Simulation summary

DFT-PBEsol gives orthorhombic Be4TeO3 in Amm2, #38 a highest zone-centre vibration of the computed cell of 897.2 cm⁻¹.

DFT-r2SCAN predicts that HfTi2Rh3Ni2B in Amm2 has a mean distance from Ti to its 13 nearest neighbours of 2.740 Å.

DFT-HSE06 predicts that rhombohedral ordered ScTe0.5S0.5 in R3m, #160 (-2% isotropic strain within the (11-20) plane) has a volume of 20 Å³ per atom.

DFT-PBEsol predicts that OsRuSe4 in P21/c has a density of states within about 0.4 eV of the Fermi level of 0.433 states/eV per atom, a shear modulus (Hill average) of 108.7 GPa, a Young's modulus (Hill average) of 269.1 GPa, a highest zone-centre vibration of the computed cell of 278.0 cm⁻¹, an energy of mixing from RuSe2 and OsSe2 in the Pa-3 structure of -1.141 meV/atom and a Poisson's ratio (Hill average) of 0.238.